We ran r2SCAN with HSE06's shift on a-Si39Sb19Te11Se31 (at.%) (remark: a learned potential made the glass; this method failed a lab check: Tauc gap, between like materials) and found that its calculated Tauc gap is 1.15 eV.
When amorphous In50Zr26Ga24 oxide is calculated with r²SCAN (remark: a learned potential made the glass), the static dielectric constant is 16.7.